Task: estimate the rev-vdW-DF2 result for CH3CCHCCH3 adsorbed on Al/Rh-terminated RhAl(110).
Answer: d_min(C–Rh), adsorbate C to surface Rh 2.02 Å and max. C-C bond length (adsorbate) 1.50 Å

Q: What does r2SCAN give for the point defect Si_N in wurtzite AlN (in its lowest form at each charge) (remark: not checked against measurements)?
A: The ε(0/-1) − Ev is 2.43 eV, the pressure dependence of the (0/-1) level above EV, d(ET − EV)/dP is 10 meV/GPa and the d[EC − ε(0/-1)]/dP is 32 meV/GPa.

Q: What does HSE06-D3(BJ)//r2SCAN+rVV10 give for the etch step (*Si)GeF3 + *Si-F → *Si + *Si + GeF4(g) (GeF4 leaving, with a neighbour's F; once the site has reacted with 2 F2; Ge in place of the reacting Si atom) on Si(100)-(2×1), with one F on each dimer atom (1.18 nm² cell) (remark: r2SCAN+rVV10 missed its lab check on barriers)?
A: The Ea is 2.42 eV, the energy barrier of the back reaction from the adsorbed products is 0.56 eV and the overall activation barrier including product desorption (maximum energy increase from any state to a subsequent one) is 2.42 eV.

Task: estimate the B2GP-PLYP-D3(BJ)//ωB97X-D3(BJ) result for dissociative electron ionisation of an isolated Ir(O₂CH)₂ molecule into Ir(O₂CH)⁺, neutral O₂CH and 2 outgoing electrons (remark: not checked against measurements).
Answer: thermodynamic threshold energy at 0 K 13.28 eV